•N≡Al2Ga dangling bond with an added F, near the interface of Si3N4 on polar-face Al0.25Ga0.75N, at a depth of 1.0 Å in Al0.25Ga0.75N, measured from interface 2 between its N face (000-1) and Si3N4 by DFT-HSE06 (remark: one site in one model; a lower structure may be missing; the passivant doesn't stay bonded at the defect; the defect moves or rebonds away from this site; a nearby site is lower; a lower state of another sort isn't counted; its depth differs with its charge; this method missed its lab check) → transition level above valence band of Al0.25Ga0.75N (0/-1) 1.40 eV